monoclinic ZrO2 [P21/c], Ba on Zr's site, charge -1, spin 1/2, about C1 symmetry, nucleus: Zr with 7 O at 1.99 to 2.36 Å, 2.29 Å from the atom with the most spin / HSE06 (remark: this charge is never the stable one; the isotropic part is numerically unsure by about 3 MHz; the isotropic part lacks core polarization) / smallest-magnitude principal value of the ⁹¹Zr hyperfine tensor 11.9 MHz / zirconium-91 principal hyperfine coupling (intermediate in magnitude) 12.9 MHz / ⁹¹Zr principal hyperfine coupling constant of largest magnitude 13.7 MHz
ordered Hf₀.₅Zr₀.₅O₂ [Pc, monoclinic], nearest-neighbor V_O–Y_Hf pair, polar orthorhombic phase, Hf and Zr in alternate (001) planes, charge 0, spin 1/2, on the O site with 2 Hf and 1 Zr at a mean 2.11 Å, about C1 symmetry, nucleus: Zr with 7 O at 2.04 to 2.28 Å, 3.54 Å from the atom with the most spin / HSE06 (remark: the isotropic part is numerically unsure by about 3 MHz; the isotropic part lacks core polarization) / smallest-magnitude principal value of the ⁹¹Zr hyperfine tensor -11.8 MHz / zirconium-91 principal hyperfine coupling (intermediate in magnitude) -12.6 MHz / ⁹¹Zr principal hyperfine coupling constant of largest magnitude -14.1 MHz
ZrSiO4 [I41/amd], N on O's site next to N on O's site, charge -1, spin 1/2, about C1 symmetry, nucleus: Zr with 7 O at 2.12 to 2.35 Å and 1 N at 2.19 Å, 4.77 Å from the atom with the most spin / HSE06 (remark: this charge is never the stable one; the isotropic part is numerically unsure by about 3 MHz; the isotropic part lacks core polarization) / smallest-magnitude principal value of the ⁹¹Zr hyperfine tensor -8.69 MHz / zirconium-91 principal hyperfine coupling (intermediate in magnitude) -8.89 MHz / ⁹¹Zr principal hyperfine coupling constant of largest magnitude -14.9 MHz